InGaZnO₄ (amorphous, low density, 4.75 g/cm³), O atom (neighbours Ga at 1.83 Å (which has 4 O), Ga at 1.84 Å (4 O), Zn at 2.03 Å (4 O)), no defects, quench #2, broadening = 1 eV, energy calibrated to expt. ZnO peak
functional: LAK with a full core hole on r2SCAN geometries
remark: such values missed their lab check; a learned potential made the glass
X-ray absorption onset E_onset at the O K edge (0.25 Mb criterion): 532.65 eV
centre of gravity of the oxygen K-edge X-ray absorption spectrum over 528–548 eV: 538.40 eV
energy of the sole O K-edge XANES peak: 534.9 eV

gaseous RhI⁻, doublet, anion of: rhodium monoiodide
functional: ωB97X-D3(BJ)
internuclear separation R(Rh–I): 2.530 angstrom

the aqueous conversion of [HfF(OH)3(H2O)2] (distorted octahedral, singlet) to [HfF(OH)3(H2O)] (trigonal bipyramidal, singlet), balanced by liquid water
functional: ωB97M-V/SMD//B3LYP-D4 with no outer waters
remark: not checked against measurements
standard Gibbs energy difference (products − reactants) at 25 °C: 18.4 kJ/mol

Mo(110), with half a layer of O in threefold hollows (2×1), surface Mo atom (bonded to O and 10 Mo, and to F of the adsorbate; 1.1 Å below the adsorbate-free surface's top heavy atom) beside intact adsorbed SiF4, coverage 0.89 per nm²
functional: RPBE ΔSCF on r2SCAN+rVV10 geometries
remark: its lab check passed, but had no case like this; partly dissociated, with a bond stretched by over 18%; at best metastable, as a reacted form is lower
Mo 3d5/2 core-level binding energy relative to E_F (calibrated against one experimental peak): 228.15 eV
Mo 3d5/2 BE shift from the substrate signal: 0.26 eV

C-type Dy₂O₃, Mo interstitial defect
functional: hybrid DFT (HSE06)
remark: a lower state may be missing; less sure for a partly filled d or f shell; an unsure finite-size correction; the host's gap may be too narrow; this method missed its lab check
(6+/5+) transition level above the valence band: 0.64 eV
(6+/5+) transition level below the conduction band: 4.83 eV

coincidence interface of RuAl(110) with Al-terminated α-Al2O3(0001), coincidence-site match of 8:5 surface cells, θ = 0°, Al₂O₃ strain 2.3%, 0.3%
functional: DFT-PBEsol
remark: the same calculation in r2SCAN missed its lab check; an idealized interface; a lower structure may exist; the conductor's atoms have changed the termination; the work of separation splits a layer arbitrarily; the interface was relaxed in a higher electronic state; its electronic or magnetic state is unsure
work of separation for cleavage at the interface, each surface retaining its interfacial atoms: 2.62 J m-2

gas-phase reaction CH3C(CH2)NCCH2 → CH3CCH2 + CH2CN
functional: a collision-limit estimate on ωB97M(2)//PBE0-D3(BJ) with Lindemann falloff
remark: not checked against measurements
log10 of the upper-bound first-order rate constant (s⁻¹) at 300 °C under 100 Pa of N₂: -5.7

V_O point defect at the 180° DW on (010) in o-HfO₂ (Pca2_1), same tetragonal distortion in both domains, no polar-layer offset, q = +2, defect at nonpolar parent coordinates (0.25, 0.75, 0.25), 3-coordinate O site, 53 Å² of DW per defect
functional: PBEsol on r2SCAN+rVV10 geometries
remark: not checked against measurements; the wall slides freely from some places; the wall is held partway through a step, so it depends on the defects' spacing; uncorrected for its images' field, which can attract the wall
E_b to the domain wall (positive if attractive): 0.526 eV

TaN (P-6m2), free-standing 0.72 nm thick (0001) film, 5 atomic layers, both faces Ta-terminated, with 6.7 O atoms/nm² adsorbed in an ordered layer on the top face, 300 K, current along [11-20]
functional: PBEsol on rescaled r2SCAN geometries
remark: not checked against measurements; a slightly lower magnetic state may exist
ballistic conductance per unit width for a Fermi level shift of -0.2 eV: 8.15 G₀/nm
ballistic conductance per unit width for a Fermi level shift of -0.1 eV: 8.32 G₀/nm
ballistic conductance per unit width for a Fermi level shift of +0.1 eV: 6.62 G₀/nm
ballistic conductance per unit width for a Fermi level shift of +0.2 eV: 5.56 G₀/nm

Lu-substituted wurtzite Al₀.₆₇Sc₀.₃₃N (4.17% cation-site substitution), cell and ions relaxed to zero stress, single Al₃₀Sc₁₆Lu₂N₄₈ SQS cell
functional: DFT-PBEsol
c-axis longitudinal acoustic velocity with piezoelectric stiffening: 7.86 km s⁻¹

bare Ru(0001) surface, band of the antisymmetric deformation of CH3 bonded to Ru and Si (mixed with the antisymmetric deformation of CH3 bonded to Si; the higher in wavenumber of 2 such; 2 modes per cell) at the reacting site before the step Cl* + SiMe3* → SiMe3Cl (earlier: SiMe3Cl dissociates at its bond to Cl), 1.0 nm² per periodic cell
functional: r2SCAN+rVV10
remark: not checked against measurements
IR intensity per cell with the field normal to the surface: 0.2 km/mol

Si (Fd3̄m), ordered substitutional alloy with Sn occupying 1/8 of the Si sites, electrically neutral P4̄3m cell of Si₇Sn, shear loading along [112̄] on (111), fully relaxed apart from the imposed shear
functional: DFT (r2SCAN)
strain along the plane normal under 1.4% shear: 0.0 %
strain along the plane normal under 3.5% shear: 0.0 %
strain along the plane normal under 7% shear: 0.1 %
strain along the plane normal under 10.5% shear: 0.1 %
strain along the plane normal under 14% shear: 0.2 %
strain along the plane normal under 17.5% shear: 0.1 %

hydroxylated α-cristobalite SiO₂(101) (4.9 OH/nm², single silanols), etch step (*NH)SiF3 + HF(g) + H2O(g) → *NH2 + H2O(g) + SiF4(g) (HF breaking the last Si-N back bond, with H2O as the proton's relay), A_cell = 1.63 nm²
functional: r2SCAN+rVV10
shift in the out-of-plane dipole per cell relative to the pre-step surface (positive toward vacuum, after reaction and loss of any volatile product): 0.18 e Å

a Ge dangling bond (backed by three Ge) near the interface of GeO2 on Ge(001), 0.8 Å into the Ge from interface 1
functional: hybrid DFT (HSE06)
remark: one site in one model
spin-only total magnetic moment of the supercell, charge state -1: 0.00 μ_B
Ge–Ge bond length, the shortest bond of the Ge atom, in charge state -1: 2.465 angstrom
net atomic charge on the Ge atom from IAO population analysis, charge state -1: -0.11 e

an isolated pair of neutral Na and Sr atoms, lowest electronic state found, positive if the Sr end is positive
functional: scalar-relativistic r2SCAN
dipole moment at a separation of 0.5 Å: 3.30 D
dipole moment at a separation of 0.6 Å: 1.01 D
dipole moment at a separation of 0.7 Å: 2.38 D
dipole moment at a separation of 0.8 Å: 2.13 D
dipole moment at a separation of 0.9 Å: 2.48 D
dipole moment at a separation of 1 Å: 2.33 D

In-Ga-Zn oxide (amorphous, 4:1:1 metal atomic ratio), O atom (bonded to 3 In at 2.02 to 2.23 Å), defect-free, melt-quenched sample 1
functional: HSE06 on r2SCAN geometries
remark: such values missed their lab check; a learned potential made the glass
¹⁷O quadrupolar coupling constant C_Q: 5.88 MHz